Computed values

Task: estimate the DFT-r2SCAN result for Hf<sub>4</sub>CN (Imma).
Answer: crystallographic density D<sub>x</sub> 12.91 g/cm³, energy above the lowest-energy combination of other phases 52 meV/atom, cohesive energy of the solid 7.34 eV per atom and Fermi-level density of states 0.61 per eV per atom

Q: What does r²SCAN+rVV10 give for Ca<sub>4</sub>P<sub>2</sub>O (I4/mmm)?
A: The crystallographic density D<sub>x</sub> is 2.64 g/cm³ and the cohesive energy of the solid is 4.62 eV per atom.

Task: estimate the DFT-r2SCAN result for Pt2GeBi3 (P21).
Answer: crystallographic density D<sub>x</sub> 12.62 g/cm³, energy above the lowest-energy combination of other phases 81 meV/atom, cohesive energy of the solid 3.90 eV per atom and Fermi-level density of states 0.54 per eV per atom

Task: estimate the DFT-r2SCAN result for Hf<sub>2</sub>Zr<sub>2</sub>Al<sub>3</sub> (P6/mmm).
Answer: crystallographic density D<sub>x</sub> 7.57 g/cm³, energy above the lowest-energy combination of other phases 26 meV/atom, cohesive energy of the solid 5.45 eV per atom and Fermi-level density of states 0.46 per eV per atom

Task: estimate the DFT-r2SCAN result for Na<sub>2</sub>ZrTeO<sub>6</sub> (R-3).
Answer: crystallographic density D<sub>x</sub> 4.99 g/cm³, energy above the lowest-energy combination of other phases -29 meV/atom and cohesive energy of the solid 4.96 eV per atom

Q: What does r²SCAN+rVV10 give for InS (indium(II) sulfide) (P6<sub>3</sub>/mmc)?
A: The crystallographic density D<sub>x</sub> is 4.61 g/cm³, the energy above the lowest-energy combination of other phases is 13 meV/atom and the cohesive energy of the solid is 3.55 eV per atom.
In experiments on InS (Pnnm), the density is 5.18 g/cm³.

Task: estimate the DFT-r2SCAN result for LaRuIn5 (P4/mmm).
Answer: crystallographic density D<sub>x</sub> 7.96 g/cm³, energy above the lowest-energy combination of other phases 3 meV/atom, cohesive energy of the solid 3.61 eV per atom and Fermi-level density of states 0.37 per eV per atom

Task: estimate the DFT-r2SCAN result for Hf<sub>9</sub>Mo<sub>4</sub>B (P6<sub>3</sub>/mmc).
Answer: crystallographic density D<sub>x</sub> 12.45 g/cm³, energy above the lowest-energy combination of other phases -8 meV/atom, cohesive energy of the solid 6.38 eV per atom and Fermi-level density of states 0.57 per eV per atom

Q: What does DFT-r2SCAN give for hexagonal perovskite Ba<sub>5</sub>Nb<sub>4</sub>O<sub>15</sub>?
A: The crystallographic density D<sub>x</sub> is 6.24 g/cm³, the energy above the lowest-energy combination of other phases is -42 meV/atom and the cohesive energy of the solid is 6.48 eV per atom.

Q: What does DFT-r2SCAN give for Y2W2O7 (R3m)?
A: The crystallographic density D<sub>x</sub> is 8.11 g/cm³, the energy above the lowest-energy combination of other phases is 175 meV/atom and the cohesive energy of the solid is 6.83 eV per atom.

Task: estimate the DFT-r2SCAN result for CsZnF<sub>4</sub> (C2/c).
Answer: crystallographic density D<sub>x</sub> 4.64 g/cm³, energy above the lowest-energy combination of other phases 17 meV/atom and cohesive energy of the solid 3.31 eV per atom

Q: What does r²SCAN+rVV10 give for CuI<sub>3</sub> (P-1)?
A: The crystallographic density D<sub>x</sub> is 5.45 g/cm³ and the cohesive energy of the solid is 2.21 eV per atom.

Task: estimate the r²SCAN+rVV10 result for Na<sub>4</sub>Al<sub>3</sub>Si<sub>3</sub>O<sub>12</sub>(OH) (R3c).
Answer: crystallographic density D<sub>x</sub> 2.36 g/cm³, energy above the lowest-energy combination of other phases 13 meV/atom and cohesive energy of the solid 5.71 eV per atom

Q: What does DFT-r2SCAN give for Hf<sub>3</sub>P (P4<sub>2</sub>/n)?
A: The crystallographic density D<sub>x</sub> is 12.47 g/cm³, the energy above the lowest-energy combination of other phases is -38 meV/atom, the cohesive energy of the solid is 6.48 eV per atom and the Fermi-level density of states is 0.54 per eV per atom.

Task: estimate the DFT-r2SCAN result for Al<sub>31</sub>VO<sub>48</sub> (R3).
Answer: crystallographic density D<sub>x</sub> 4.02 g/cm³, energy above the lowest-energy combination of other phases 7 meV/atom and cohesive energy of the solid 6.44 eV per atom

Task: estimate the r²SCAN+rVV10 result for YRe<sub>2</sub>SiC (Cmcm).
Answer: crystallographic density D<sub>x</sub> 10.81 g/cm³, energy above the lowest-energy combination of other phases -18 meV/atom, cohesive energy of the solid 7.11 eV per atom and Fermi-level density of states 0.42 per eV per atom